When vacancy-ordered double perovskite Cs2PtI6 (under biaxial strain of +1.5% in the (111) plane, other dimensions fixed) is calculated with optB88-vdW, the E_strained − E_unstrained is 2.627 meV atom⁻¹ and the average in-plane stress (tensile positive) is 0.669 GPa.

When Pb3Mg3SSe5 (P3m1, #156) (shear strain of +3% between the [0001] and [1-100] directions) is calculated with DFT (PBEsol), the E_strained − E_unstrained is 2.859 meV atom⁻¹ and the τ_shear is 1.289 GPa.

When V3Al (Pm-3n, #223) (under biaxial strain of +1% in the (001) plane) is calculated with BEEF-vdW (remark: doubtful), the E_strained − E_unstrained is -1.099 meV atom⁻¹.

We ran GFN1-xTB (tight binding) on ZrTi3Se12 (Cm, #8) (under uniaxial strain of +0.5% in the [100] direction) (remark: doubtful) and found that its E_strained − E_unstrained is 0.356 meV atom⁻¹ and its uniaxial stress (tension positive) is 1.265 GPa.

We ran r2SCAN meta-GGA on HfTiNi2Si2 (R3m) (-1.5% biaxial strain in the (0001) plane, other dimensions held) (remark: doubtful: two programs disagree under PBEsol) and found that its E_strained − E_unstrained is 9.262 meV atom⁻¹.

We ran DFT (PBEsol) on SrBi2SnO6 (R3, #146) (under biaxial strain of -1.6% in the (10-10) plane) and found that its E_strained − E_unstrained is 1.843 meV atom⁻¹ and its average in-plane stress (tensile positive) is -1.081 GPa.

We ran PET-MAD-S 1.6 (machine-learned potential) on PtAgF6 (R-3, #148) (+3% [1-100] uniaxial strain, lateral dimensions fixed) and found that its E_strained − E_unstrained is 1.514 meV atom⁻¹ and its uniaxial stress (tension positive) is 1.047 GPa.

When Mn6O (P-31m) (-1.5% uniaxial strain along [11-20]) is calculated with CHGNet 0.3.0 (machine-learned potential) (remark: doubtful: it relaxed to a cell whose proportions differ from the given one's by over 8%), the E_strained − E_unstrained is 0.999 meV atom⁻¹ and the uniaxial stress (tension positive) is -2.279 GPa.

When a nanosheet of TiSn3Se8 (in-plane uniaxial ε = +1.5%, ⊥ shortest lattice translation, other dimensions kept constant) is calculated with PET-OMAD-S (machine-learned potential), the E_strained − E_unstrained is 1.562 meV atom⁻¹ and the σ2D (uniaxial, tensile positive) is 0.811 N/m.

We ran MACE-MPA-0 (machine-learned potential) on YScIn2N4 (R3m) (+2% biaxial strain in the (0001) plane) and found that its E_strained − E_unstrained is 11.14 meV atom⁻¹ and its average in-plane stress (tensile positive) is 6.584 GPa.

When Ca4FeNi2C5 (C2/m, #12) (under biaxial strain of +3% in the (001) plane) is calculated with DFT (PBEsol) (remark: not the ground state; doubtful), the E_strained − E_unstrained is 8.107 meV atom⁻¹.

We ran SevenNet-l3i5 (machine-learned potential) on HgTl2PbBr4 (C2/m) (-1% biaxial strain in the (100) plane) (remark: doubtful: it relaxed to a cell whose proportions differ from the given one's by over 8%) and found that its E_strained − E_unstrained is 0.267 meV atom⁻¹ and its average in-plane stress (tensile positive) is -0.114 GPa.

When CdSn4Se5 (I4/m, #87) (under biaxial strain of -0.75% in the (001) plane) is calculated with rMS-RPBEl (remark: doubtful: the cells may differ in a second way, such as a distortion that only some of them made, so their differences needn't come from the stated change), the E_strained − E_unstrained is 1.007 meV atom⁻¹ and the average in-plane stress (tensile positive) is -0.921 GPa.

We ran PET-OMAD-S (machine-learned potential) on InAl3As2P2 (P3m1) (-1.5% uniaxial strain along [11-20]) and found that its E_strained − E_unstrained is 1.588 meV atom⁻¹ and its uniaxial stress (tension positive) is -1.471 GPa.

We ran HSE06+D3 on thiourea (CH4N2S) (Pnma, #62) (under uniaxial strain of +1.2% in the [001] direction) (remark: doubtful: the cell may not be fully relaxed) and found that its E_strained − E_unstrained is -0.114 meV atom⁻¹ and its uniaxial stress (tension positive) is 0.358 GPa.

We ran PET-MAD-S 1.6 (machine-learned potential) on PtCu3 (P4/nmm, #129) (under biaxial strain of +2.4% in the (001) plane) and found that its E_strained − E_unstrained is 3.287 meV atom⁻¹ and its average in-plane stress (tensile positive) is 1.454 GPa.

When ilmenite-type ZnSiO3 (under biaxial strain of +2% in the (10-10) plane, other dimensions fixed) is calculated with DFT (PBEsol), the E_strained − E_unstrained is 9.239 meV atom⁻¹ and the average in-plane stress (tensile positive) is 8.222 GPa.

We ran rev-vdW-DF2 on CuInBr4 (C2/m, #12) (under biaxial strain of -2.4% in the (100) plane) and found that its E_strained − E_unstrained is 6.953 meV atom⁻¹ and its average in-plane stress (tensile positive) is -1.715 GPa.

We ran r2SCAN meta-GGA on Mn2Ga5 (P4/mbm) (+2.4% biaxial strain in the (110) plane) (remark: doubtful) and found that its E_strained − E_unstrained is 9.364 meV atom⁻¹ and its average in-plane stress (tensile positive) is 3.316 GPa.

When MoFe2Pt3 (P4/mmm, #123) (under biaxial strain of -0.8% in the (001) plane) is calculated with DFT (PBEsol) (remark: doubtful), the E_strained − E_unstrained is 2.095 meV atom⁻¹.

When Sn6GeSi3 (R3m, #160) (under biaxial strain of +3% in the (0001) plane, other dimensions fixed) is calculated with DFT (PBEsol), the E_strained − E_unstrained is 17.22 meV atom⁻¹ and the average in-plane stress (tensile positive) is 3.160 GPa.

When CrMnPt6 (P4/mmm, #123) (under biaxial strain of -2% in the (110) plane) is calculated with r2SCAN meta-GGA (remark: doubtful), the E_strained − E_unstrained is 13.28 meV atom⁻¹.

When CaCu3O4 (Cmmm, #65) (under uniaxial strain of -0.5% in the [010] direction) is calculated with DFT (PBEsol) (remark: doubtful), the E_strained − E_unstrained is 0.260 meV atom⁻¹ and the uniaxial stress (tension positive) is -1.357 GPa.

We ran DFT (PBEsol) on Al6N2P3As (P3m1, #156) (under biaxial strain of -1% in the (0001) plane) and found that its E_strained − E_unstrained is 2.162 meV atom⁻¹ and its average in-plane stress (tensile positive) is -1.901 GPa.